Computed values

DFT (r2SCAN) gives a (101) slab of tetragonal Ni₅InP (P4/mmm) (terminated by a half layer of Ni, with Ni and Ni beneath) a direction-averaged surface stress (tensile positive) of 0.3 N/m. DFT (r2SCAN) gives Cu at infinite dilution in cubic La₅Ru₃Al₂ (I2₁3) (remark: it replaces Al) a ΔH_sol at saturation of 0.07 eV and a misfit volume ΔV of -6.9 Å³ per solute atom. DFT (r2SCAN) gives a (201̄) slab of monoclinic Sr₂ZrTaO₆ (C2/m) (terminated by a half layer of Zr, with 2 O beneath) a direction-averaged surface stress (tensile positive) of 0.5 N/m. hybrid DFT (HSE06) predicts that a (101̄1) slab of hexagonal AlRhO₃ (P6₃/mmc) (terminated by a half layer of Rh, with 2 O beneath, from the bulk band edges) has a conduction band minimum below the vacuum level of 2.70 eV. DFT (r2SCAN) predicts that a (013) slab of orthorhombic Ag₂PdO₂ (Immm) (O-terminated, with Ag beneath, from the bulk band edges) has a conduction band minimum below the vacuum level of 5.27 eV. hybrid DFT (HSE06) gives Ge on Si's site next to Ti on Si's site in β-Si3N4 (P63/m) a metastable E(-1/-2) - E_VBM of 5.34 eV and a metastable E_CBM - E(-1/-2) of 0.44 eV. r2SCAN with HSE06 band edges gives N substituting for O in sphene (calcium titanium silicate) (C2/c) (Wyck. 8f, x/a = 0.1, y/b = 0.21, z/c = 0.62) (remark: further charges may be stable) an E_ZPL (electron capture, initial charge 0) of 2.70 eV, a lattice relaxation energy for electron capture by the 0 charge state of 1.55 eV, an average phonon energy for electron capture in charge state 0 of 65 meV, a lower limit of the Huang-Rhys parameter for electron capture at q = 0 of 24.0, a classical CC-diagram barrier to nonradiative electron trapping by a defect of charge 0 of 0.21 eV and a PL peak position for radiative electron capture by the 0 charge state of 1.14 eV. DFT (r2SCAN) gives a (101) slab of orthorhombic La₅CuTi₂O₇S₅ (Pnma) (terminated by S (out of LaS), with La (out of LaS) and OS beneath) a calculated surface bandgap Eg of 1.20 eV. DFT (r2SCAN) gives a (100) slab of CsCl-type ScPd (terminated by a half layer of Pd, with Sc beneath) a direction-averaged surface stress (tensile positive) of 0.6 N/m. r2SCAN+U predicts that a (100) slab of orthorhombic BaFeF₄ (Cmc2₁) (terminated by a half layer of BaFeF₄, with BaFeF₄ beneath) has a vertical relaxation of surface iron (negative towards the centre of the slab) of -0.16 Å and a vertical relaxation of surface barium (negative towards the centre of the slab) of -0.11 Å. hybrid DFT (HSE06) predicts that Co on Si's site in Si2ON2 (Cmc21) has a free-to-bound emission linewidth at 300 K (hole capture in charge state -2) of 0.70 eV. hybrid DFT (HSE06) predicts that the (100) surface of Mn(OH)Cl (Pnma) (ending in OHCl over Mn, from the bulk band edges) has a conduction band minimum below the vacuum level of 2.18 eV.